{"formula": "La₂PTe", "sg": "R3̄m", "case": "neutral Hᵢ center, 28-atom cell", "xc": "OFR2", "density of states within about 0.4 eV of the Fermi energy [states/eV per atom]": 0.390}
{"formula": "monoclinic lanthanum tantalate", "case": "Eu(La) center, 1 in 4", "xc": "HSE06", "remark": "doubtful", "calculated largest energy gap near the Fermi level [eV]": 3.424}
{"formula": "Ga5P2Sb3", "sg": "Imm2", "xc": "PBEsol", "remark": "without LO-TO splitting", "highest optical phonon frequency at Γ [cm^-1]": 353}
{"formula": "Pt₂SSe₂Te", "sg": "P2₁", "xc": "rev-vdW-DF2", "remark": "doubtful", "hole effective mass (harmonic mean over directions) [m_0]": 0.849}